DFT results

NaF3 [R-3m] | SevenNet-l3i5 (machine-learned potential) (remark: without LO-TO splitting) | highest Γ-point phonon frequency 646 cm-1
Y3ScIr4 [P4/mmm] | PET-OMat-S (machine-learned potential) (remark: without LO-TO splitting) | highest Γ-point phonon frequency 288 cm-1
Mn3Nb2Ti [P4/mmm] | DFT-PBEsol (remark: without LO-TO splitting) | highest Γ-point phonon frequency 331 cm-1
Al3Fe4Si [P4/mmm] | DFT-PBEsol (remark: without LO-TO splitting) | highest Γ-point phonon frequency 375 cm-1
calcium diselenite [C2/c] | MACE-MPA-0 (machine-learned potential) (remark: without LO-TO splitting) | highest Γ-point phonon frequency 828 cm-1
Ni5Fe [Cmmm] | MEAM (force field) (remark: without LO-TO splitting) | highest Γ-point phonon frequency 309 cm-1
MgHf4Zr5 [P4/mmm] | DFT-PBEsol (remark: without LO-TO splitting) | highest Γ-point phonon frequency 226 cm-1
Ti3Nb2Ru5 [P4/mmm] | DFT-PBEsol (remark: without LO-TO splitting) | highest Γ-point phonon frequency 335 cm-1
Co4ScSb2 [P4_2/mnm] | DFT-PBEsol (remark: without LO-TO splitting) | highest Γ-point phonon frequency 299 cm-1
Cu5Pt4Ge [P-1] | DFT-PBEsol (remark: without LO-TO splitting) | highest Γ-point phonon frequency 233 cm-1
GaV5Ge2 [I4/mcm] | DFT-PBEsol (remark: without LO-TO splitting) | highest Γ-point phonon frequency 366 cm-1
Cu6Au5Mn [Immm] | DFT-PBEsol (remark: without LO-TO splitting) | highest Γ-point phonon frequency 219 cm-1
Cu3Au2 [Immm] | DFT-PBEsol (remark: without LO-TO splitting) | highest Γ-point phonon frequency 230 cm-1
Rh3YP [I4mm] | DFT-PBEsol (remark: without LO-TO splitting) | highest Γ-point phonon frequency 470 cm-1
BiInCuCo [Pmc2_1] | PET-OMat-S (machine-learned potential) (remark: without LO-TO splitting) | highest Γ-point phonon frequency 201 cm-1
Pd3MgP [P2_1/m] | DFT-PBEsol (remark: without LO-TO splitting) | highest Γ-point phonon frequency 420 cm-1